According to GGA-PBEsol, monoclinic Ni$_3$Sn$_2$Bi$_2$ (110) in C2/m (11.6 Å film) has a mean distance to the nearest neighbour of 2.559 Å, a distance between the film's outermost nuclei of 10.66 Å and a shortest distance between two atoms of 2.509 Å.
At the GGA-PBEsol level, orthorhombic nickel monophosphide (010) in Pbca (6.9 Å film) shows a mean distance to the nearest neighbour of 2.192 Å, a distance between the film's outermost nuclei of 5.114 Å and a shortest distance between two atoms of 2.171 Å.
According to GGA-PBE, monoclinic CoCu (100) in C2/m (12.3 Å film) has a mean distance to the nearest neighbour of 2.435 Å, a distance between the film's outermost nuclei of 10.42 Å and a shortest distance between two atoms of 2.380 Å.
According to GGA-PBE, orthorhombic HfZrTiN$_3$ (010) in Imm2 (4.5 Å film) has a mean distance to the nearest neighbour of 2.157 Å, a distance between the film's outermost nuclei of 2.452 Å and a shortest distance between two atoms of 2.126 Å.
At the GGA-PBE level, a (001)-oriented slab of tungsten disilicide (about 12 Å thick, with As for the outermost Si) shows a mean distance to the nearest neighbour of 2.636 Å, a height between the outermost atoms of 10.92 Å and a distance from a replaced site to the nearest atom of the rest of the film of 2.757 Å.
According to GGA-PBE, trigonal Sb$_3$In$_2$ (10$\bar{1}$1) in P$\bar{3}$m1 (14.3 Å film) has a mean distance to the nearest neighbour of 3.008 Å, a distance between the film's outermost nuclei of 13.02 Å and a shortest distance between two atoms of 2.872 Å.
According to r²SCAN, rhombohedral Ti$_3$N$_2$ (0001) in R$\bar{3}$c (9.5 Å film) has a mean distance to the nearest neighbour of 2.006 Å, a distance between the film's outermost nuclei of 8.897 Å and a shortest distance between two atoms of 1.919 Å.
According to GGA-PBEsol, a (110)-oriented slab of CoFe (about 10 Å thick, with Al for the outermost Fe) has a mean distance to the nearest neighbour of 2.373 Å, a height between the outermost atoms of 8.148 Å and a distance from a replaced site to the nearest atom of the rest of the film of 2.433 Å.
According to r²SCAN, trigonal CaCd$_2$P$_2$ (11$\bar{2}$0) in P$\bar{3}$m1 (8.6 Å film) has a mean distance to the nearest neighbour of 2.659 Å, a distance between the film's outermost nuclei of 6.630 Å and a shortest distance between two atoms of 2.589 Å.
At the PBE+D3(BJ) level, an isolated sheet of monoclinic SbGaSe$_2$Te in C2/m (2 layers) shows a mean distance to the nearest neighbour of 2.596 Å, a height between the outermost atoms of 18.23 Å and a mean spacing of the layers of 10.55 Å.
According to r²SCAN, orthorhombic Th$_2$SiGe (010) in Pmc2$_1$ (11.7 Å film) has a mean distance to the nearest neighbour of 2.870 Å, a distance between the film's outermost nuclei of 10.24 Å and a shortest distance between two atoms of 2.638 Å.
According to GGA-PBEsol, a sheet of HfSn2TeSe5 has a mean distance to the nearest neighbour of 2.689 Å, a height between the outermost atoms of 3.434 Å, a lattice constant a of 3.757 Å, a lattice constant b of 20.26 Å, a mean distance from Se to its 3 nearest neighbours of 2.701 Å and a mean distance from Te to its 3 nearest neighbours of 2.928 Å.
At the GGA-PBEsol level, orthorhombic Ta$_2$WMo (010) in Immm (6.9 Å film) shows a mean distance to the nearest neighbour of 2.723 Å, a distance between the film's outermost nuclei of 4.635 Å and a shortest distance between two atoms of 2.689 Å.
According to GGA-PBE, orthorhombic nickel germanide (100) in Pnma (5.4 Å film) has a mean distance to the nearest neighbour of 2.360 Å, a distance between the film's outermost nuclei of 4.864 Å and a shortest distance between two atoms of 2.318 Å.
According to r²SCAN, orthorhombic MoCo$_2$B$_4$ (001) in Immm (6.2 Å film) has a mean distance to the nearest neighbour of 1.928 Å, a distance between the film's outermost nuclei of 4.441 Å and a shortest distance between two atoms of 1.796 Å.
According to GGA-PBEsol, the (100) surface of tetragonal LaOCl in P4/nmm (8.1 Å film) has a mean distance to the nearest neighbour of 2.523 Å, a distance between the film's outermost nuclei of 6.185 Å and a shortest distance between two atoms of 2.249 Å.